Compound	Symmetry	System	Method	Remark	Result
In2GaAs2P	Cm	-	PET-OMAD-S (machine-learned potential)	-	elastic Debye temperature θD 268.7 K
LuTaN2	P63/mmc	-	r²SCAN+SOC	-	mean atomic volume 11.5 Å³/atom
V3Al	P4/mmm	(100) plane strained biaxially by -2.4%	DFT (r2SCAN)	-	minimum optical phonon frequency ω_min at the Γ point (imaginary modes negative) 182.1 cm^-1
SrAlGaB2O7	R3	-	MACE-MPA-0 (machine-learned potential)	-	enthalpy of formation -2.76 eV atom⁻¹
VWPt2	Cmmm	-	HISS+SOC	-	N(E) within ~0.2 eV of EF 0.422 states/eV per atom; average electron speed at the Fermi level 5.063 10⁵ m/s
VCo	P2/m	-	DFT (r2SCAN)	-	mean first-shell distance at the Co site 2.562 Å
YAgAs	P63/mmc	-	TM	-	N(E) within ~0.2 eV of EF 0.534 states/eV per atom
Ba2MgCdZn2Se6	C2/m	-	hybrid DFT (HSE06)	doubtful	harmonic mean of the directional hole effective masses 0.944 m₀
HgAs2S4	C2/m	-	DFT (r2SCAN)	-	enthalpy of formation -0.14 eV atom⁻¹
tetragonal zircon BiVO4	I41/amd	+1.6% uniaxial strain along [100], other dimensions held	DFT (PBEsol)	-	total energy per atom referenced to zero strain 2.099 meV per atom; σ_uniaxial (tensile > 0) 2.840 GPa
Zr2VTa	R-3m	-	hybrid DFT (HSE06)	not the ground state; doubtful: the cells may be in different spin or electronic states, so their differences needn't come from the stated change	Γ-point frequency of the computational cell's topmost phonon branch 218.3 cm^-1
Cs2KInBr4	P2/m	external pressure of 3 GPa	HISS	-	calculated minimum direct band gap 3.869 eV
TiHfAu	P-3m1	-	PET-OMAD-S (machine-learned potential)	-	single-crystal elastic constant C11 172.5 GPa; single-crystal elastic constant C12 106.7 GPa; single-crystal elastic constant C13 90.64 GPa; single-crystal elastic constant C33 258.6 GPa; single-crystal elastic constant C44 25.38 GPa
GaAlN2	R3m	-	RPA@r²SCAN	-	enthalpy of formation -1.11 eV atom⁻¹
1T-hafnium disulphide	P-3m1	uniaxially strained by +3% along [1-100]	LDA (VWN)	-	calculated minimum direct band gap 1.532 eV
Hf4GaAlN2	P-6m2	-	DFT (PBEsol)	-	enthalpy of formation -1.20 eV atom⁻¹
NaZnSH	R-3m	-	DFT (r2SCAN)	-	static dielectric constant κ 8.7
LiScPtSi	F-43m	-	WC	-	single-crystal elastic constant C44 95.50 GPa; VRH Poisson's ratio 0.281; polycrystalline longitudinal elastic wave velocity vl 5.319 km/s; transverse sound velocity vt of the polycrystalline aggregate 2.934 km/s; elastic Debye temperature θD 398.1 K
VMoAs2	P-3m1	-	DFT (PBEsol)	-	elastic Debye temperature θD 508.2 K
Ti2Si2TeSe	P4mm	-	r²SCAN-L	doubtful: it relaxed to a cell whose proportions differ from the given one's by over 8%	mean atomic volume 19.1 Å³/atom
GaBr2I	C2/m	external pressure of 4 GPa	HSE06+D3	without LO-TO splitting	maximum zone-center phonon frequency (no LO-TO splitting) 325 cm^-1
RhCo5	P4/mmm	-	DFT (PBEsol)	-	N(E) within ~0.2 eV of EF 1.302 states/eV per atom; spin polarisation in the vicinity of the Fermi level -46.34 %; isotropic shear modulus μ (Hill approximation) 112.5 GPa; isotropic Young's modulus in the Voigt–Reuss–Hill (VRH) scheme 291.7 GPa; single-crystal elastic constant C11 417.8 GPa; single-crystal elastic constant C12 100.5 GPa
Cs2HgTe2	I4/mmm	-	DFT-LDA	-	effective mass of electrons 0.34 m₀
WPt2Al	P4/mmm	-	TM	-	mean atomic volume 14.7 Å³/atom